Crystal; Case; Method; Remark; Transition-state energy relative to that on the clean surface, both referenced to the gas phase [eV]
reaction Ru(acac)2(CO)2* + O* → Ru(acac)(CO)2* + CH3C(O)2CHC(CH3)O* on Ru(10-15) precovered with 5.9 O per nm²; 1.69 nm² cell, acac: acetylacetonate; RPBE//rev-vdW-DF2; "the barrier may be too high, as the path starts above the reactants' lowest state; the saddle has no imaginary mode on a rigid slab; the layer rearranges into a higher form than its reference, and a lower one may exist; the search may have missed a lower arrangement of the layer; the clean surface was searched harder than the layer; DFT didn't follow the whole path; the clean surface's cell may differ in width; the clean surface's value is doubtful; it binds differently on the clean surface"; 3.24
the reaction Mo((CH3)3CN)2(N(CH3)2)2* → Mo((CH3)3CN)2(N(CH3)2)* + N(CH3)2* on Mo(321) precovered with 3.0 N(CH3)2 per nm²; 1.67 nm² cell; optB88-vdW//rev-vdW-DF2; "the same calculation in rev-vdW-DF2 missed its lab check on clean surfaces' barriers; it binds differently on the clean surface"; 4.70
H₂O* → OH* + H* on Cp-precovered Ir(211) (1.6 Cp/nm²); 1.82 nm² cell; r2SCAN+rVV10//rev-vdW-DF2; "the same calculation in rev-vdW-DF2 missed its lab check on clean surfaces' barriers; the clean surface's cell may differ in width"; 0.02